formula & space group & case & theory & result \\
\hline
Al5PNAsSb2 & Cm & - & SevenNet-0 (machine-learned potential) & formation energy from the elements -0.36 eV/atom \\
ZrTi2Fe3(110) surface & P4/mmm & 4.2-Å-thick slab & PBEsol+DMFT & maximum dynamically screened moment of a d shell in the paramagnetic state 0.569 μB; highest instantaneous on-site magnetic moment of the d electrons 1.827 μB; m*/m_band 1.538 \\
MgRuFeP2 & I-4m2 & V_Ru^{0}, periodic cell with 25 atoms & LAK & mean density of states in a window of roughly ±0.4 eV centred on EF 0.506 states/eV per atom \\
In3Au6BiSb2 & Cm & - & SevenNet-l3i5 (machine-learned potential) & Hill-averaged shear modulus GH 10.15 GPa; E_Hill 29.08 GPa; maximum zone-centre phonon frequency ω_max of the modelled cell 130.7 cm⁻¹; mixing enthalpy with respect to R3m InAu2Sb and R3m InAu2Bi 0.187 meV per atom; Poisson's ratio (Voigt–Reuss–Hill average) 0.432; polycrystalline P-wave velocity 2.748 km/s \\
Ti2Si3 & Fmmm & Zr substituting for Ti (11-fold site), 1 in 12 & r2SCAN+SOC & ΔE_sub -0.47 eV \\
δ-Pd2Al3 & P-3m1 & Pb_Pd, 3.57% Pb doping & HSE06 & mean density of states in a window of roughly ±0.4 eV centred on EF 0.180 states/eV per atom \\
In2HfO5 & Cmcm & (001) surface, 5.4 Å film & r2SCAN+D3(BJ) & computed minimum direct band gap 1.871 eV \\
CoCu5Al4(010) surface & C2/m & 7.9-Å-thick slab & GGA-PBEsol & mean density of states in a window of roughly ±0.2 eV centred on EF 0.549 states/eV per atom; maximum site-projected spin moment 0.994 μB \\